formula, symmetry, functional, result
Ti3VTe8, R-3m, r²SCAN+rVV10, mean Bader basin volume (Ti) 10.8 Å³; mean Bader basin volume (V) 11.7 Å³; mean Bader basin volume (Te) 36.3 Å³
Nb3ZnC2, P63/mmc, r²SCAN, mean Bader basin volume (Nb) 13.1 Å³; mean Bader basin volume (Zn) 18.7 Å³; mean Bader basin volume (C) 11.4 Å³
Ag2Cr3TaS8, P2/m, r²SCAN, mean Bader basin volume (Ag) 18.5 Å³; mean Bader basin volume (Cr) 9.5 Å³; mean Bader basin volume (Ta) 11.8 Å³; mean Bader basin volume (S) 23.9 Å³
Ba2NdRuO6, Fm-3m, r²SCAN, mean Bader basin volume (Ba) 23.6 Å³; mean Bader basin volume (Nd) 15.4 Å³; mean Bader basin volume (Ru) 9.6 Å³; mean Bader basin volume (O) 13.7 Å³